compound; space group; case; theory; remark; lattice thermal conductivity at 300 K (1e21 defects/cm³) [W/(m K)]
4H-SiC; P63mc; O on the C site, 4H polytype, off-center O on the hexagonal C site, neutral charge state, directionally averaged; HSE06 (partly with r2SCAN force constants) + T-matrix and Boltzmann transport; "the same calculation in r2SCAN missed its lab check; rough, as it's largely extrapolated to long waves; from a small supercell, whose images affect the defect strongly"; 56.1